Computed values

MACE-MPA-0+D3(BJ) (machine-learned potential) run on ordered W0.75Mo0.25Se1.5Te0.5 in P3m1, No. 156, -1.5% equibiaxial strain in (0001) finished: strain energy Es = 5.325 meV per atom, average in-plane stress (tensile positive) = -2.732 GPa
PET-MAD-S 1.6 (machine-learned potential) run on ordered Sn0.5Ge0.5 in R-3m, No. 166, +2% equibiaxial strain in (0001) finished: strain energy Es = 5.864 meV per atom, average in-plane stress (tensile positive) = 1.600 GPa
PET-OMat-S (machine-learned potential) run on Ca3Ga8 in Immm, No. 71, +2% (001) biaxial strain, out-of-plane dimension fixed finished: strain energy Es = 5.755 meV per atom, average in-plane stress (tensile positive) = 1.991 GPa
GFN1-xTB (tight binding) run on CaF2-type cobalt disilicide, +1.6% (001) biaxial strain, out-of-plane dimension fixed finished: strain energy Es = 7.736 meV per atom, average in-plane stress (tensile positive) = 5.321 GPa
PBEsol run on 27R-silicon carbide, +1.2% strain applied along the [1-100] axis finished: strain energy Es = 2.054 meV per atom, uniaxial stress (+ tensile, − compressive) = 5.522 GPa
PBEsol run on CoPt3Cu2 in P3m1, No. 156, -3% equibiaxial strain in (11-20) (remark: doubtful) finished: strain energy Es = 32.06 meV per atom
PBE run on Zn2In2S5, isolated sheet, in-plane strain: +3%, biaxial finished: strain energy Es = 11.16 meV per atom, average in-plane stress σ2D (+ tensile, − compressive) = 4.360 N/m
LDA run on ordered PbSn2Se1.5Te1.5 in P2/m, No. 10, -1.2% equibiaxial strain in (001) finished: strain energy Es = 2.116 meV per atom, average in-plane stress (tensile positive) = -0.986 GPa
Tersoff (force field) run on GeSi2 in C2/c, -3.6% biaxial strain in the (001) plane finished: strain energy Es = 36.20 meV per atom, average in-plane stress (tensile positive) = -8.021 GPa
PBE+D3(BJ) run on GaAl2N3 in P3m1, +3% biaxial strain in the (0001) plane finished: strain energy Es = 26.26 meV per atom, average in-plane stress (tensile positive) = 12.58 GPa
PET-OMat-S+D3(BJ) (machine-learned potential) run on BaSrHf2O6 in P4/mmm, -2% biaxial strain in the (001) plane finished: strain energy Es = 14.47 meV per atom, average in-plane stress (tensile positive) = -8.527 GPa
r²SCAN run on ordered Si0.5Ge0.5 in Ama2, No. 40, +1.6% strain applied along the [100] axis finished: strain energy Es = 2.533 meV per atom, uniaxial stress (+ tensile, − compressive) = 2.444 GPa
PET-MAD-S 1.6 (machine-learned potential) run on ordered MgSe0.4Te0.6 in C2/m, No. 12, under +3.38% shear between [100] and [010] finished: strain energy Es = 2.816 meV per atom, shear stress component = 1.144 GPa
PBE run on BiSb3Se4Te2, sheet, -0.8% biaxial strain in its plane finished: strain energy Es = 0.965 meV per atom, average in-plane stress σ2D (+ tensile, − compressive) = -0.619 N/m
MACE-MPA-0 (machine-learned potential) run on ordered ScGa0.5Al0.5O3 in Cm, No. 8, ε = -1.5% along [100], all other strain components zero finished: strain energy Es = 1.353 meV per atom, uniaxial stress (+ tensile, − compressive) = -2.623 GPa
PET-OMat-S (machine-learned potential) run on ordered In0.2Ga0.8As in R3m, No. 160, ε = +1.6% along [1-100], all other strain components zero finished: strain energy Es = 2.046 meV per atom, uniaxial stress (+ tensile, − compressive) = 1.624 GPa
r²SCAN run on Sr2HfZrO6 in I4/m, -0.8% biaxial strain in the (001) plane finished: strain energy Es = 1.701 meV per atom, average in-plane stress (tensile positive) = -2.500 GPa
SevenNet-0+D3(BJ) (machine-learned potential) run on In2Ga2Se3Te in P3m1, +1.5% shear strain between [1-100] and [0001] finished: strain energy Es = 0.127 meV per atom, shear stress component = 0.096 GPa
GFN1-xTB (tight binding) run on tungsten disulphide (WS2) in P63/mmc, No. 194, +4.5% strain applied along the [1-100] axis finished: strain energy Es = 18.82 meV per atom, uniaxial stress (+ tensile, − compressive) = 7.530 GPa
PET-OMAD-S+D3(BJ) (machine-learned potential) run on MoCr2Si6 in C222, No. 21, -2.4% equibiaxial strain in (001) finished: strain energy Es = 20.68 meV per atom, average in-plane stress (tensile positive) = -12.46 GPa
SevenNet-l3i5 (machine-learned potential) run on FeCo3 in Pmm2, -3% biaxial strain in the (010) plane, other dimensions held finished: strain energy Es = 17.57 meV per atom, average in-plane stress (tensile positive) = -9.757 GPa
GFN1-xTB (tight binding) run on ordered Ge0.75Si0.25 in P3m1, No. 156, ε = +3.6% along [11-20], all other strain components zero finished: strain energy Es = 10.80 meV per atom, uniaxial stress (+ tensile, − compressive) = 3.904 GPa
MACE-MPA-0 (machine-learned potential) run on Ag4PdNiSn2 in Pm, No. 6, -1% equibiaxial strain in (001) finished: strain energy Es = 1.102 meV per atom, average in-plane stress (tensile positive) = -0.977 GPa
PBE+D3 run on PbAlS2F in P4/mmm, No. 123, under +6.75% shear between [001] and [100] finished: strain energy Es = 13.77 meV per atom, shear stress component = 3.689 GPa
SevenNet-0+D3(BJ) (machine-learned potential) run on NaBeSb in P63/mmc, No. 194, -2.4% (0001) biaxial strain, out-of-plane dimension fixed finished: strain energy Es = 13.03 meV per atom, average in-plane stress (tensile positive) = -4.199 GPa
SevenNet-0 (machine-learned potential) run on NbMoO5 in Amm2, -0.5% uniaxial strain along [001] finished: strain energy Es = 0.209 meV per atom, uniaxial stress (+ tensile, − compressive) = -0.962 GPa
PET-OMat-S+D3(BJ) (machine-learned potential) run on MoSSe in P63mc, -0.8% uniaxial strain along [1-100] finished: strain energy Es = 0.673 meV per atom, uniaxial stress (+ tensile, − compressive) = -1.454 GPa
r²SCAN run on chalcopyrite cadmium germanium phosphide, -0.75% strain applied along the [100] axis finished: strain energy Es = 0.305 meV per atom, uniaxial stress (+ tensile, − compressive) = -0.554 GPa
MACE-MPA-0 (machine-learned potential) run on Co3Ni2Si10 in C2/m, No. 12, +1% strain applied along the [010] axis finished: strain energy Es = 0.768 meV per atom, uniaxial stress (+ tensile, − compressive) = 1.897 GPa
PBEsol run on Ruddlesden–Popper KLaTiO4, +1.6% (001) biaxial strain, out-of-plane dimension fixed finished: strain energy Es = 4.817 meV per atom, average in-plane stress (tensile positive) = 3.615 GPa
CHGNet 0.3.0 (machine-learned potential) run on potassium niobium oxide (KNbO3) in Pm-3m, No. 221, +1.5% equibiaxial strain in (001) finished: strain energy Es = 7.053 meV per atom, average in-plane stress (tensile positive) = 5.483 GPa
PET-MAD-S 1.6+D3(BJ) (machine-learned potential) run on ScAgBr4 in P2/m, No. 10, -2.4% strain applied along the [001] axis finished: strain energy Es = 1.861 meV per atom, uniaxial stress (+ tensile, − compressive) = -0.841 GPa